Computed values

When Si nitride Si-N scission by HF (Si(NH$_{2}$)$_{2}$F-NHSiH$_{3}$ cluster, aqueous phase) (4 further explicit waters, etchant at 1 mol/L, associative path) is calculated with LC-ωPBE-D3(BJ)/SMD//B3LYP-D4 (remark: this method missed its lab check), the complexation free energy at 25 °C (reactant complex minus separated reactants) is 13.5 kJ mol⁻¹, the G$_{rel}$ of the 1st TS (forming Si–F bond, 25 °C, zero at separated reactants) is 20.4 kJ mol⁻¹, the free-energy difference at 25 °C (first intermediate, an adduct, minus separated reactants) is -42.9 kJ mol⁻¹, the Gibbs free energy of TS2 (Si–O bond formation) relative to the separated reactants at 25 °C is 14.1 kJ mol⁻¹, the free energy of intermediate 2 (an adduct) with respect to the isolated reactants at 25 °C is 6.2 kJ mol⁻¹ and the relative free energy of TS3 (2 H transfers, 25 °C, isolated reactants = 0) is 4.7 kJ mol⁻¹. We ran ωB97M-V//ωB97X-D3(BJ) on the gas-phase dissociative electron attachment e⁻ + SnMe3(CH2tBu) → SnMe3 + CH2tBu⁻ (remark: not checked against measurements) and found that its reaction threshold energy from thermochemistry at 0 K is 2.79 eV. We ran r2SCAN on r2SCAN+rVV10 geometries on a Cl atom (bonded to Si) of intact adsorbed SiCl4 on bare (0001)-oriented ruthenium surface (coverage 0.99 per nm²) (remark: at best metastable, as a reacted form is lower; a charge-transfer final state, so the main line may lie higher) and found that its atoms-in-molecules (AIM) charge on Cl with the core vacancy present and its charge counted is -0.12 e and its number of electrons gained by the adsorbate on core-hole formation from Bader analysis, which overestimates the charge transfer is 0.81. We ran B2GP-PLYP-D3(BJ)//ωB97X-D3(BJ) on the gas-phase dissociation GaCl(OMe) → Ga(OMe) + Cl (remark: not checked against measurements) and found that its dissociation energy at 0 K is 2.12 eV. We ran ωB97X-D3(BJ) on the gas-phase insertion GeH4 + SiH2 → GeH3SiH3 and found that its Ge Hirshfeld charge (product) is 0.17 e and its Si Hirshfeld charge (product) is 0.21 e. We ran HSE06 on $\mathrm{Hf_{Zr}}$ in monoclinic ZrO$_{2}$ [P2$_{1}$/c, no. 14] (remark: this charge state isn't settled) and found that its shortest Hf–O bond length, q = +2 is 2.05 Å, its displacement of Hf from the lattice site in charge state +2 is 0.22 Å, its shortest Hf–O bond length, q = 0 is 2.06 Å and its displacement of Hf from the lattice site in charge state 0 is 0.01 Å. We ran r2SCAN on a Ga atom (neighbours O at 1.86, 1.88, 1.91, 1.99 and 2.06 Å; nearest metal Ga at 2.95 Å; 4.65 Å from the defect) at an O vacancy (charge +1; the missing O was bonded to 3 Ga; nearest metals Ga at 1.7 Å, Ga at 2.0 Å, Ga at 2.3 Å, Ga at 3.3 Å and Ga at 3.3 Å) in am-Ga$_{2}$O$_{3}$ (remark: a learned potential made the glass; this form is never the stable one in HSE06) and found that its s-orbital spin population in the atom's PAW sphere is 0.003 electrons, its p spin population ρ$_{p}$ inside the atom's PAW sphere is 0.003 electrons and its d-orbital spin population in the atom's PAW sphere is 0.001 electrons. We ran RPBE on Ta_6 on clean TaC(100) (lowest form found, unreacted with the surface) (remark: the same calculation in r2SCAN+rVV10 missed its lab check; a larger cell may hold a lower, longer shape; rests on an intact structure that is metastable against reacting with the surface) and found that its energy to split into supported clusters of 3 and 3 atoms is 3.67 eV. We ran r2SCAN on r2SCAN+rVV10 geometries on a Mo atom (in F4Mo; bonded to 4 F, and to W of the surface) of reacted MoF6 (split into F4Mo (on W) and 2 × F (on W)) on bare W(110) (coverage 0.88 per nm²) (remark: other products may be lower) and found that its Bader effective charge of molybdenum in the ground state is 1.44 e, its atoms-in-molecules (AIM) charge on Mo with the core vacancy present and its charge counted is 1.12 e, its ground-state μ$_{spin}$(Mo) is 0.01 Bohr magnetons, its on-site spin magnetic moment μ$_{s}$ of Mo (XPS final state, with core hole) is -1.07 Bohr magnetons and its number of electrons gained by the adsorbate on core-hole formation from Bader analysis, which overestimates the charge transfer is 1.21. When $\mathrm{Ni_{Ti}}$ in TiN [Fm-3m, no. 225] (rich limits set by the pure elements or spontaneous vacancies, ignoring other compounds) is calculated with r2SCAN (remark: not checked against measurements; may not be converged with the cell's size), the E$_{sol}$(Ni), Ti-rich, μ_Ni = E$_{bulk}$(Ni) is 3.33 eV and the E$_{sol}$(Ni), N-rich, μ_Ni = E$_{bulk}$(Ni) is 1.12 eV. We ran HSE06 on r2SCAN+rVV10 geometries on a nonpolar o-phase (Pbcn) Hf$_{0.5}$Zr$_{0.5}$O$_{2}$ (100) film with 5 layers of metal ions and vacuum on both sides (indexed on a 4.9 × 5.7 × 5.2 Å cell, Hf and Zr in alternate planes, bare) (remark: not checked against measurements) and found that its E$_{surf}$ (mean of both faces) is 1.9 J/m2, its ΔE$_{tot}$ w.r.t. the bulk P21/c phase is 780.4 meV per cation, its polymorph energy of the bulk from which the slab was cut, measured from the monoclinic (P21/c) bulk is 84.1 meV per cation and its magnitude of the vacuum potential step across the slab is 0.00 eV. When P substituting for In near the interface of HfO$_{2}$ with In-terminated InP(001) (3.6 Å into the InP from interface 1, the upper cation-terminated (001) face of InP against HfO2, at a site bonded to 4 P, Fermi level at the VBM of InP, against black P and tetragonal In) is calculated with HSE06 (remark: one site in one model; includes a wider rearrangement of the stack; its depth differs with its charge; a hybrid's energy for a metal is a doubtful reference; not checked against measurements), the ΔH$_{f}$ (q = +2) is 0.28 eV and the ΔH$_{f}$ (q = +1) is 1.49 eV. We ran HSE06 on r2SCAN geometries on an O atom (bonded to 2 In and 1 Ga; 3.73 Å from the defect) at interstitial H (charge +1; as a hydroxyl; nearest metals Ga at 2.4 Å, Zn at 2.6 Å, In at 2.6 Å, Ga at 2.7 Å and Zn at 2.9 Å) in amorphous In-Ga-Zn oxide (In:Ga:Zn = 1:3:2) (remark: such values missed their lab check; a learned potential made the glass) and found that its electric quadrupole coupling constant C_Q of the O-17 nucleus is 4.69 MHz. When an O atom (bonded to 2 In, 1 Ga and 1 Zn; 3.25 Å from the defect) at an O vacancy holding two H (charge 0; as two H on metals; the missing O was bonded to 1 In, 1 Ga and 1 Zn; nearest metals Zn at 2.6 Å, In at 2.6 Å, Ga at 2.7 Å, Zn at 2.9 Å and Zn at 3.2 Å) in reduced-density amorphous InGaZnO$_{4}$ (ρ = 5.53 g cm⁻³) is calculated with r2SCAN (remark: such values missed their lab check; a learned potential made the glass), the electric quadrupole coupling constant C_Q of the O-17 nucleus is -2.74 MHz and the EFG tensor asymmetry is 0.21. We ran r2SCAN on a Ga atom (bonded to 5 O; 3.30 Å from the defect) at an O vacancy (charge 0; the missing O was bonded to 3 In; nearest metals In at 1.7 Å, In at 1.9 Å, In at 2.3 Å, In at 3.1 Å and Ga at 3.3 Å) in amorphous In-Ga-Zn oxide (In:Ga:Zn = 2:1:1) (remark: not checked against measurements; a learned potential made the glass; with the core hole its sign may differ) and found that its initial-state gallium 1s core-electron binding energy minus its mean value in the film without defects is 0.15 eV and its initial-state Ga 1s core-level binding energy shift relative to the same atom in the defect-free structure is -0.05 eV. When $\mathrm{W_{Sn}}$ in rutile SnO$_{2}$ (charge +2, no free-carrier scattering, 1e20 defects/cm³, averaged over directions) is calculated with HSE06 (partly with r2SCAN force constants) + T-matrix and Boltzmann transport (remark: the same calculation in r2SCAN missed its lab check on dopants that give free carriers; the defect's scattering is probably a little low; the change in the bonds probably reaches beyond the atoms calculated), the 300 K lattice thermal conductivity with phonon MFPs boundary-limited to 20 nm is 9.91 W/m-K, the 300 K lattice thermal conductivity with phonon MFPs boundary-limited to 100 nm is 16.8 W/m-K and the 300 K lattice thermal conductivity with phonon MFPs boundary-limited to 1000 nm is 25.2 W/m-K.